Simulation summary

Task: estimate the r²SCAN result for InN₂Sc in Pmmm, #47.
Answer: a-axis lattice constant 3.246 Å, b-axis length 4.585 Å and c-axis lattice parameter 9.680 Å

Task: estimate the r²SCAN result for Mg_As in AsFO in P2₁/c, #14 (on 1 of 8 sublattice sites) (remark: doubtful: it includes the strain energy of another functional's geometry).
Answer: ΔE_sub -1.72 eV

Task: estimate the PBEsol result for NaPbIrH6 in F-43m.
Answer: average volume per atom 11.1 Å3/atom

Task: estimate the GAM result for Se substituting for S (next to 3 W) in a sheet of TaW2SnS8 (1 in 32) (remark: doubtful).
Answer: work function φ 5.75 eV

Q: What does rev-vdW-DF2 give for Ta substituting for Hf in HfCrSi in Pnma (1 in 8) (remark: doubtful: it includes the strain energy of another functional's geometry)?
A: The ΔE_sub is 0.51 eV.

Q: What does r²SCAN give for S_O (5-fold site) in O₅Ti₄ in I4/m, #87 (on 1 of 20 sublattice sites)?
A: The DOS within ~0.4 eV of E_F is 0.454 states/eV per atom.

Task: estimate the r²SCAN result for Cl_S (site 2 of 5) in Cd₃Pb₄S₅Te₂ in Cm, #8 (dopant: Cl, 20%).
Answer: a-axis lattice constant 18.75 Å, b-axis length 4.085 Å, c-axis lattice parameter 10.75 Å, average distance from the dopant site to its 6 nearest neighbors 3.242 Å and atomic volume change ΔΩ/Ω_0 3.275 %

Task: estimate the r²SCAN result for AgBa₂In₄Pd₃ in C222, #21.
Answer: a-axis lattice constant 6.922 Å, b-axis length 6.943 Å and c-axis lattice parameter 10.51 Å

Q: What does HSE12s give for CrN₅Nb₄ in I4/m, #87?
A: The theoretical band gap is 0.00 eV.

Q: What does PBEsol give for Mg3NiPd2Ga3 in P-62m?
A: The E_form is -0.51 eV per atom.

Q: What does PBEsol give for TaMoN in P4/nmm?
A: The DOS within ~0.4 eV of E_F is 0.286 states/eV per atom.

Task: estimate the HSE06 result for a (10-10) thin film of Ge₂Pd₃SiTi₃ (ca. 11 Å thick, in the ordered crystal's own setting).
Answer: work function φ 3.62 eV

Q: What does PBEsol give for C₇Hf₄Nb₂Ta in Cm, #8?
A: The average volume per atom is 11.6 Å3/atom.

Task: estimate the HSE06 result for N₄Pb₃SiTi₈ in R-3m, #166.
Answer: average volume per atom 14.5 Å3/atom

Task: estimate the PET-OMat-S (machine-learned potential) result for Va_In[0] (site 1 of 4) in In₄P₃Sb in P1, #1 (32-atom host supercell, chemical potentials taken from the elemental phases).
Answer: formation enthalpy 1.69 eV

Q: What does r²SCAN give for Va_F[0] in AgAuF₆ in P312, #149 (24-atom host supercell, chemical potentials taken from the elemental phases)?
A: The formation enthalpy is 1.60 eV.